Computed values

* Ba5SnTe6 (space group C2/m): HSE06 electronic dielectric constant 6.41, optical index n 2.53, linear birefringence 0.005, normal-incidence reflectivity from ε_∞ 0.188, electronic polarizability 76.2 Å³ per formula unit
* La3SbO7 (space group Cmcm), hole carriers: r2SCAN with spin–orbit coupling 300 K Seebeck coefficient when doped to 1e+18 carriers per cubic centimeter 633 μV/K, 300 K Seebeck coefficient when doped to 1e+19 carriers per cubic centimeter 435 μV/K, 300 K Seebeck coefficient when doped to 1e+20 carriers per cubic centimeter 241 μV/K, 300 K Seebeck coefficient when doped to 1e+21 carriers per cubic centimeter 77 μV/K